Computed values

gaseous In(SiMe3)Cl2, name: dichloro(trimethylsilyl)indium
functional: ωB97M-V//ωB97X-D3(BJ)
In 5p contribution to the orbital occupied by the extra electron at the optimized anion geometry: 40 %
In 5s contribution to the orbital occupied by the extra electron at the optimized anion geometry: 22 %
Cl 3p contribution to the orbital occupied by the extra electron at the optimized anion geometry: 12 %
Si 3p contribution to the orbital occupied by the extra electron at the optimized anion geometry: 10 %
fraction of the relaxed anion's excess-electron orbital outside the occupied free-atom shells: 7 %
RMS radius of the excess-electron orbital in the relaxed anion: 2.3 Å